Ag3AuCl4 (space group P-43m) was studied in optB88-vdW, where its direction-averaged hole mass mh (harmonic mean) equals 0.761 m_0.
K2TaVO6 (space group Fm-3m, cubic) was studied in DFT-PBE (remark: doubtful), where its direction-averaged hole mass mh (harmonic mean) equals 1.465 m_0.
SnSi4C5 (space group I-4m2, tetragonal) (+1.5% biaxial strain in the (100) plane, other dimensions held) was studied in DFT (LDA) (remark: doubtful), where its direction-averaged hole mass mh (harmonic mean) equals 0.530 m_0.
PbZrO2Se (space group P4/mmm, tetragonal) was studied in GLLB-SC, where its direction-averaged hole mass mh (harmonic mean) equals 0.194 m_0.
Within DFT-PBEsol, Ba3PbHf2O9 (space group P4/mmm, tetragonal) is found to have a direction-averaged hole mass mh (harmonic mean) of 0.642 m_0, a Voigt–Reuss–Hill shear modulus of 91.31 GPa, a VRH-averaged elastic modulus E of 228.2 GPa, a stiffness matrix element C11 of 302.7 GPa and a stiffness matrix element C12 of 77.41 GPa.
Within DFT-PBE, La2LuAlO6 (space group Pm, monoclinic) (remark: doubtful) is found to have a direction-averaged hole mass mh (harmonic mean) of 2.232 m_0.
Ga5AlP3As3 (space group Cm, monoclinic) (+2% uniaxial strain along [100]) was studied in DFT (LDA), where its direction-averaged hole mass mh (harmonic mean) equals 0.142 m_0.
Within PBE+D3(BJ), In2SeS (space group R3m, rhombohedral) is found to have a direction-averaged hole mass mh (harmonic mean) of 0.170 m_0.
Within DFT-PBEsol, BiPb2TaO6 (space group C2/m, monoclinic) is found to have a direction-averaged hole mass mh (harmonic mean) of 0.472 m_0.
Within AM05, ZrSi2O6 (space group C2, monoclinic) (on the lattice of GeSi2O6) (remark: doubtful) is found to have a direction-averaged hole mass mh (harmonic mean) of 2.041 m_0.
Within DFT-PBEsol, Y3Sc2Ga3N8 (space group Cm, monoclinic) (remark: doubtful) is found to have a direction-averaged hole mass mh (harmonic mean) of 1.525 m_0.
InAl3N4 (space group P3m1, trigonal) was studied in DFT-PBEsol, where its direction-averaged hole mass mh (harmonic mean) equals 0.736 m_0.
ScGaSi2O7 (space group C2, monoclinic) was studied in DFT-PBEsol, where its direction-averaged hole mass mh (harmonic mean) equals 2.093 m_0.
Li2Nb4O11 (space group C2/m, monoclinic) (at 12 GPa) was studied in rev-vdW-DF2 (remark: doubtful), where its direction-averaged hole mass mh (harmonic mean) equals 3.561 m_0.
MgZnO2 (space group P3m1) (-2.25% uniaxial strain along [11-20]) was studied in PBE+D3, where its direction-averaged hole mass mh (harmonic mean) equals 0.845 m_0.
Within DFT-PBEsol, Y2Sc2InGa2N7 (space group Imm2, orthorhombic) (+1% biaxial strain in the (010) plane) is found to have a direction-averaged hole mass mh (harmonic mean) of 0.439 m_0, a strain-induced change in total energy of 2.781 meV per atom and a mean biaxial stress (tension positive) of 3.666 GPa.
Cd2SnSiN4 (space group Pc, monoclinic) (+4.5% shear strain between [010] and [001]) was studied in WC, where its direction-averaged hole mass mh (harmonic mean) equals 0.394 m_0.
Sb3AsSe3 (space group R3m, rhombohedral) (+1.2% uniaxial strain along [1-100]) was studied in PBE+D3(BJ) (remark: doubtful), where its direction-averaged hole mass mh (harmonic mean) equals 0.759 m_0.
Within PBE+D3(BJ), CuP2SbSe6 (space group P-31c, trigonal) (remark: doubtful) is found to have a direction-averaged hole mass mh (harmonic mean) of 0.402 m_0.
Within WC, Na4Cl3Br (space group I4/mmm, tetragonal) is found to have a direction-averaged hole mass mh (harmonic mean) of 1.293 m_0.
t-zirconia (-0.5% uniaxial strain along [001]) was studied in LAK (remark: doubtful), where its direction-averaged hole mass mh (harmonic mean) equals 1.496 m_0.
GeZnO2 (space group R-3m, rhombohedral) was studied in DFT-PBE, where its direction-averaged hole mass mh (harmonic mean) equals 0.635 m_0.
Within DFT-PBEsol, Cd5Se2Te3 (space group Cm) is found to have a direction-averaged hole mass mh (harmonic mean) of 0.129 m_0.
Pb3HfTi2O9 (space group Cmmm) (at 2 GPa) was studied in r2SCAN+rVV10 (remark: doubtful), where its direction-averaged hole mass mh (harmonic mean) equals 0.480 m_0.
Within PBE+D3(BJ), PbMgSSe (space group P-6m2, hexagonal) is found to have a direction-averaged hole mass mh (harmonic mean) of 0.568 m_0.
Within RPBE, LaYGa2O6 (space group P4/mmm, tetragonal) (remark: doubtful) is found to have a direction-averaged hole mass mh (harmonic mean) of 2.010 m_0.
cubic silver tantalate was studied in DFT-r2SCAN, where its direction-averaged hole mass mh (harmonic mean) equals 1.605 m_0.
Cu2InAlO4 (space group P-3m1, trigonal) (+1.6% biaxial strain in the (0001) plane, other dimensions held) was studied in DFT-PBE (remark: doubtful), where its direction-averaged hole mass mh (harmonic mean) equals 3.179 m_0.
Within DFT-PBE, LaBiGa2O6 (space group P4/mmm, tetragonal) (remark: doubtful) is found to have a direction-averaged hole mass mh (harmonic mean) of 1.354 m_0.
6H-silicon carbide (space group P6_3mc, hexagonal) (+1.6% biaxial strain in the (0001) plane) was studied in GFN1-xTB (tight binding), where its direction-averaged hole mass mh (harmonic mean) equals 0.737 m_0, its strain-induced change in total energy equals 8.622 meV per atom and its mean biaxial stress (tension positive) equals 7.446 GPa. Measurements on SiC (6H, P63mc) find a hole mass of 1 m_e (p-type, Hall measurements).
ScInN2 (space group P4/mmm, tetragonal) was studied in DFT-PBE (remark: doubtful), where its direction-averaged hole mass mh (harmonic mean) equals 0.530 m_0.
antifluorite potassium oxide was studied in LDA (VWN) (remark: doubtful), where its direction-averaged hole mass mh (harmonic mean) equals 3.908 m_0.